DFT results

We ran GW (G0W0@r2SCAN) on ScSeF (C2/m) (+2.25% biaxial strain in the (001) plane, other dimensions held) and found that its computed band gap is 3.37 eV. When TaPO₅ (P4/nmm) is calculated with DD-r2SCANH+SOC, the computed band gap is 6.72 eV. When Ag2Ga2SeSTe2 (C2) (-0.5% biaxial strain in the (001) plane) is calculated with DFT (LDA), the computed band gap is 0.46 eV. We ran LDA (VWN) on TaMnIrAl (F-43m) (-0.75% uniaxial strain along [111]) and found that its computed band gap is 0.00 eV. When MgCN₂ (magnesium carbodiimide) (R-3m) (uniaxially strained by +1% along [0001], zero transverse strain) is calculated with hybrid DFT (HSE06), the computed band gap is 5.04 eV. When MgPbSnSe3 (P3m1) is calculated with hybrid DFT (HSE06), the computed band gap is 0.52 eV. When SrMgAl4 (P6/mmm) (+1% uniaxial strain along [11-20]) is calculated with DFT (r2SCAN), the computed band gap is 0.00 eV. When Hf₂N₂Se (P-3m1) is calculated with GW (G0W0@PBE), the computed band gap is 1.32 eV. We ran DFT (r2SCAN) on LuTaAs₂ (P6₃/mmc) and found that its computed band gap is 0.00 eV. When Te₄Sb₃AsI₄ (Cm) is calculated with HSE06+D3(BJ), the computed band gap is 1.23 eV. When Rb2TiF4Cl2 (C2/m) is calculated with DFT (r2SCAN), the computed band gap is 3.71 eV. When Sc3MgO (Pm-3m) (on the lattice of Sc3ZnO) is calculated with DFT (LDA), the computed band gap is 0.00 eV. When NaTaSe₂ (P-6m2) is calculated with DFT (LDA), the computed band gap is 0.32 eV. We ran HSEsol on omega-Nb (P6/mmm) (-1.5% uniaxial strain along [1-100]) and found that its computed band gap is 0.00 eV. When unstrained Nb (Im-3m) is measured, the band gap is 0 eV (a metal, no gap). We ran hybrid DFT (HSE06) on Lu₂Ru₃Pt (R-3m) and found that its computed band gap is 0.00 eV. When YSH (P-6m2) (+1.6% biaxial strain in the (11-20) plane) is calculated with DD-r2SCANH, the computed band gap is 2.99 eV. We ran DFT (LDA) on NbIrSn (F-43m) (+0.8% biaxial strain in the (001) plane) and found that its computed band gap is 0.54 eV. When Li₂PbGeS₃Se (Cm) (under biaxial strain of +2% in the (010) plane) is calculated with hybrid DFT (HSE06), the computed band gap is 2.73 eV. When GdFe₂Si₂ (I4/mmm) is calculated with PBEsol+DMFT (remark: 4f levels left out), the computed band gap is 0.00 eV. When Pb₅SSe₄ (C2/m) is calculated with hybrid DFT (HSE06), the computed band gap is 0.79 eV. When Hf₂GeN (P6₃/mmc) is calculated with DFT (r2SCAN), the computed band gap is 0.00 eV. When InGa3P3As (R3m) is calculated with hybrid DFT (HSE06), the computed band gap is 1.13 eV. When Sn₇C₃ (Imm2) is calculated with SG4, the computed band gap is 0.00 eV. When MgBeCd₄Se₂Te₄ (C2) is calculated with GW (G0W0@r2SCAN), the computed band gap is 2.09 eV.